Compound; Space group; System; Functional; Remark; Result
thortveitite-type In2Si2O7; -; tin substituting for indium; r2SCAN with HSE06 band edges; further charges may be stable; "unpaired electron number in the q = +1 state 0.00; unpaired electron number in the q = 0 state 1"
Mg6GeO8; No. 225; magnesium self-interstitial; r2SCAN with HSE06 band edges; further charges may be stable; "unpaired electron number in the q = +2 state 0.00; unpaired electron number in the q = +1 state 1"
SnTiO4; No. 8; tin self-interstitial; r2SCAN with HSE06 band edges; further charges may be stable; "unpaired electron number in the q = +4 state 0.00; unpaired electron number in the q = +3 state 1"
wurtzite CdTe; -; tellurium-on-cadmium antisite; r2SCAN+rVV10 with HSE06 band edges; -; "unpaired electron number in the q = +2 state 0.00; unpaired electron number in the q = +1 state 1; unpaired electron number in the q = 0 state 0.00; unpaired electron number in the q = -1 state 1; unpaired electron number in the q = -2 state 0.00"
Ga2CaO4; No. 33; gallium self-interstitial; r2SCAN with HSE06 band edges; -; "unpaired electron number in the q = +3 state 0.00; unpaired electron number in the q = +2 state 1; unpaired electron number in the q = +1 state 0.00"
CuAsO4; No. 12; fluorine substituting for oxygen, crystallographic site 4i, (x, y, z) = (0.15, 0, 0.59); r2SCAN+rVV10 with HSE06 band edges; further charges may be stable; "unpaired electron number in the q = +1 state 0.00; unpaired electron number in the q = 0 state 1"
MgIn2S4; Fd-3m; interstitial In; r2SCAN with HSE06 band edges; further charges may be stable; "unpaired electron number in the q = +3 state 0.00; unpaired electron number in the q = +2 state 1; unpaired electron number in the q = +1 state 0.00"
HgCu2SiTeS3; No. 8; nitrogen substituting for sulfur, site 2a: 0.89 0 0.73; r2SCAN with HSE06 band edges; further charges may be stable; "unpaired electron number in the q = 0 state 1; unpaired electron number in the q = -1 state 0.00"